Calculated properties

At the vdW-DF-cx level, Ag₃CuTi₂ [P6̄m2] (+1.5% biaxial strain in the (11-20) plane, other dimensions held) shows a density of states within about 0.2 eV of the Fermi level of 0.783 states/eV per atom, an energy relative to the unstrained cell of 7.369 meV/atom and a mean in-plane stress, positive in tension of 4.388 GPa. According to WC, D022 TaNi3 [I4/mmm] (-1.2% biaxial strain in the (001) plane) has a density of states within about 0.2 eV of the Fermi level of 0.366 states/eV per atom and a mean Fermi velocity of 4.441 10⁵ m/s. According to DFT-LDA, KSe₈ [I4̄m2] has a density of states within about 0.2 eV of the Fermi level of 0.316 states/eV per atom. At the vdW-DF-C09 level, Sr2Zn4InGaGe2 [Amm2] shows a density of states within about 0.2 eV of the Fermi level of 0.225 states/eV per atom. At the AM05 level, Al₂Ag₂La [I4/mmm] (at 6 GPa) shows a density of states within about 0.2 eV of the Fermi level of 0.623 states/eV per atom. According to r²SCAN, Ni₃La₂P₄ [P4̄m2] has a density of states within about 0.2 eV of the Fermi level of 0.387 states/eV per atom. At the HSE level, HfNb2 [Cmcm] (on the lattice of TiNb2) shows a density of states within about 0.2 eV of the Fermi level of 0.826 states/eV per atom. According to r²SCAN, TiRuCoP2 [I-4m2] (on the lattice of ScRuCoP2) has a density of states within about 0.2 eV of the Fermi level of 0.563 states/eV per atom, a Drude plasma energy (mean over directions) of 3.852 eV, a Drude plasma energy (in the basal plane) of 3.271 eV, a Drude plasma energy (along c) of 4.808 eV, a resistivity times mean free path, ρλ (mean over directions) of 13.07 10⁻¹⁶ Ω m² and a resistivity times mean free path, ρλ (in the basal plane) of 16.66 10⁻¹⁶ Ω m². According to r²SCAN, InAu₅ [P6̄2m] has a density of states within about 0.2 eV of the Fermi level of 0.284 states/eV per atom, a shear modulus (Hill average) of 17.38 GPa, a Young's modulus (Hill average) of 50.02 GPa, an elastic constant C11 of 162.4 GPa, an elastic constant C12 of 134.3 GPa and an elastic constant C13 of 120.2 GPa. According to optB88-vdW+U+SOC, Y2SbSe [R-3m] (on the lattice of Sc2SbSe) has a density of states within about 0.2 eV of the Fermi level of 0.349 states/eV per atom. According to r2SCAN+rVV10, Pt3Zn [P4/mmm] has a density of states within about 0.2 eV of the Fermi level of 0.863 states/eV per atom and a mean Fermi velocity of 4.456 10⁵ m/s. At the HSE12 level, In₂Pt₂Ba [I4/mmm] shows a density of states within about 0.2 eV of the Fermi level of 0.458 states/eV per atom. At the rev-vdW-DF2 level, Cu₂Hf [I4/mmm] shows a density of states within about 0.2 eV of the Fermi level of 0.476 states/eV per atom and a mean Fermi velocity of 2.797 10⁵ m/s. According to HSE, ordered Sr₀.₅Ca₀.₅CuGa [P3̄m1] has a density of states within about 0.2 eV of the Fermi level of 0.568 states/eV per atom. According to revTPSS, ordered Mo₀.₇₅W₀.₂₅N [P6̄m2] (-1.6% uniaxial strain along [11-20]) has a density of states within about 0.2 eV of the Fermi level of 0.500 states/eV per atom. At the HSE level, ScZrSnN [P-6m2] shows a density of states within about 0.2 eV of the Fermi level of 0.293 states/eV per atom. According to mBEEF, CaAgMgSi2 [I-4m2] (on the lattice of CaAgZnSi2) has a density of states within about 0.2 eV of the Fermi level of 0.186 states/eV per atom. At the HSEsol level, NbNi2 [Fd-3m] shows a density of states within about 0.2 eV of the Fermi level of 1.353 states/eV per atom. According to optB88-vdW, LaPt2Ge2 [I4/mmm] (on the lattice of LaNi2Ge2) has a density of states within about 0.2 eV of the Fermi level of 0.646 states/eV per atom. According to r²SCAN, Ta6O [C2/m] (at 5 GPa) has a density of states within about 0.2 eV of the Fermi level of 0.480 states/eV per atom. According to r2SCAN+rVV10, cobalt monoboride [Pnma] has a density of states within about 0.2 eV of the Fermi level of 0.184 states/eV per atom. According to HSE, AlIn₃NSb₃ [Amm2] has a density of states within about 0.2 eV of the Fermi level of 0.151 states/eV per atom. According to DFT-LDA, Nb₅TaN₃ [Cm] has a density of states within about 0.2 eV of the Fermi level of 0.395 states/eV per atom. According to r2SCAN+SOC, V4GaGeC2 [P-6m2] has a density of states within about 0.2 eV of the Fermi level of 0.502 states/eV per atom.